Computed values

| Formula | System | Functional | Remark | Dissociation energy at 0 K [eV] |
|---|---|---|---|---|
| gas-phase dissociation GeMe2F → GeMeF + CH3 | - | B2GP-PLYP-D3(BJ)//ωB97X-D3(BJ) | not checked against measurements | 1.63 |
| reaction B(CF3)(g) → B(g) + CF3(g) | - | r2SCAN-D4//ωB97X-D3(BJ) | not checked against measurements | 3.04 |
| vapor-phase elimination of atomic I from SnBr2I to give SnBr2 | - | B2GP-PLYP-D3(BJ)//ωB97X-D3(BJ) | not checked against measurements | 0.87 |
| the gas-phase dissociation GeCl4 → GeCl3 + Cl | - | CCSD(T)//ωB97X-D3(BJ) | not checked against measurements | 3.83 |
| vapor-phase elimination of atomic S from MoSCl to give MoCl | - | PBE0-D3(BJ)//ωB97X-D3(BJ) | not checked against measurements | 4.31 |
| gas-phase dissociation SiMe2Et → SiMe2 + C2H5 | - | ωB97M-V//ωB97X-D3(BJ) | not checked against measurements | 2.38 |
| gas-phase dissociation BCl(OiPr) → BCl + OiPr | - | PBE0-D3(BJ)//ωB97X-D3(BJ) | not checked against measurements | 4.38 |
| the gas-phase dissociation RuF3Cl → RuF3 + Cl | - | CCSD(T)//ωB97X-D3(BJ) | not checked against measurements; some of this molecule's thresholds have a large triples correction; a ground state's spin is unsure | 2.40 |
| vapor-phase elimination of atomic Br from ZrClBr2 to give ZrClBr | - | ωB97M-V//ωB97X-D3(BJ) | not checked against measurements | 4.50 |
| Ti–S bond in gas-phase TiS | - | r2SCAN-D4//ωB97X-D3(BJ) | not checked against measurements; a ground state's spin is unsure | 5.54 |
| gas-phase dissociation Mo(NtBu)(NMe2) → Mo(NMe2) + NtBu | - | B2GP-PLYP-D3(BJ)//ωB97X-D3(BJ) | not checked against measurements | 5.07 |
| the gas-phase dissociation Zr(O)H2 → Zr(O)H + H | - | CCSD(T)//ωB97X-D3(BJ) | not checked against measurements; some of this molecule's thresholds have a large triples correction | 2.99 |
| the gas-phase dissociation C2H5I → C2H5 + I | parent molecule: iodoethane | B2GP-PLYP-D3(BJ)//ωB97X-D3(BJ) | not checked against measurements | 2.28 |
| gas-phase dissociation FeMe2 → FeMe + CH3 | - | CCSD(T)//ωB97X-D3(BJ) | not checked against measurements; spin-contaminated | 2.75 |
| gas-phase dissociation TaCl3(NEtMe) → TaCl2(NEtMe) + Cl | - | r2SCAN-D4//ωB97X-D3(BJ) | not checked against measurements; a ground state's spin is unsure | 4.72 |
| reaction Rh(SiH3)(CO)2(g) → Rh(SiH3)(CO)(g) + CO(g) | - | PBE0-D3(BJ)//ωB97X-D3(BJ) | not checked against measurements | 1.63 |